DFT results

compound	system	method	remark	result
wurtzite-type GaN with zinc substituted on 4.17% and silicon on 4.17% of the cation sites	fully relaxed, single Ga44Zn2Si2N48 SQS, single domain	PBEsol	the same calculation in r2SCAN+rVV10 missed its lab check	piezoelectric constant d33 2.7 pm/V; piezoelectric constant d31 -1.4 pm/V; piezoelectric constant d15 -3.2 pm/V; piezoelectric constant d33,f of a clamped film (along c) 1.96 pm/V
gaseous RuH	name: ruthenium monohydride	PBE0-D3(BJ)//ωB97X-D3(BJ)	not checked against measurements	vertical electron affinity 0.59 eV; adiabatic electron affinity 0.60 eV; anion vertical detachment energy 0.59 eV